Simulation summary

compound & space group & system & method & remark & result \\
\hline
NaBiF6 & Fm-3m, no. 225 & neutral bismuth vacancy defect, 32-atom cell, from the pure elements & MACE-MPA-0 (machine-learned potential) & - & formation energy 15.96 eV \\
Hf2Zr2CN3 (11-20) surface & R3m, no. 160 & 4.8 Å film & DFT (PBEsol) & - & surface energy 3.27 J/m² \\
Pt2Mo-type VNi2 (010) surface & - & 8.9 Å film & DFT (PBE) & - & work function 4.51 eV \\
MnRh2Ti & Fm-3m & neutral Mn-on-Rh antisite, 32-atom cell, from the pure elements & DFT (r2SCAN) & doubtful: it includes the strain energy of another functional's geometry & formation energy 1.77 eV \\
Rh2Cu & I4/mcm & (101) surface, 3.7 Å film & DFT (PBE) & - & net magnetic moment 0.00 μB per atom \\
BN & Fmm2, no. 42 & atomically thin sheet, 1 layer & DFT (r2SCAN) & - & ionization potential 6.05 eV \\
ordered Hf0.8Zr0.2Se2 & C2/m, no. 12 & atomically thin sheet, 2 layers & r²SCAN+D3(BJ) & - & hole mass (harmonic mean over directions) 0.200 m_e \\
Al3B3N3SbP2 & P-62m, no. 189 & - & PBE+D3(BJ) & - & density 3.230 g/cm³; mean distance to the nearest neighbour 1.855 Å; lattice constant a 5.628 Å; lattice constant c 6.355 Å; mean distance from P to its 3 nearest neighbours 1.789 Å; mean distance from Sb to its 3 nearest neighbours 2.066 Å \\
PdPtCd4Zn2 & Pmm2, no. 25 & neutral zinc vacancy defect (next to 8 Cd, 2 Pd and 2 Zn), 32-atom cell & DFT (PBE) & - & mean outward shift of the defect site's first shell of neighbours -0.039 Å; largest shift of a host atom 0.397 Å \\
MoSSe & P-3m1 & sheet, 1 layer & PET-MAD-S 1.6+D3(BJ) (machine-learned potential) & - & formation energy -0.82 eV per atom \\
fluorite-type PbF2 (111) surface & - & 6.9 Å film & PW91 & doubtful: it includes the strain energy of another functional's geometry & surface energy 0.18 J/m² \\
YNi & - & (001)-oriented film, about 11 Å thick, with Al for the outermost Ni & DFT (PBEsol) & - & mean distance to the nearest neighbour 2.624 Å; height between the outermost atoms 10.03 Å; distance from a replaced site to the nearest atom of the rest of the film 2.422 Å \\
In2Al2AsSb3 & Pmm2 & Ti substituting for In (next to 2 As and 2 Sb), 1 in 8 & DFT (PBEsol) & - & lattice constant a 4.358 Å; lattice constant b 4.412 Å; lattice constant c 12.44 Å; mean distance from the doped site to its 4 nearest neighbours 2.612 Å; change in volume per atom -0.832 % \\
Hf2Nb2C2PN & I4/mmm, no. 139 & - & DFT (r2SCAN) & - & lattice constant a 4.729 Å; lattice constant c 9.278 Å \\
delta-TiH2 & Fm-3m & (111) surface, 5.1 Å film & DFT (PBE) & - & surface energy 1.27 J/m² \\
PtSeTe & P3m1 & neutral Pt-on-Te antisite, 27-atom cell, from the pure elements & PET-OMAD-S (machine-learned potential) & - & formation energy 1.65 eV \\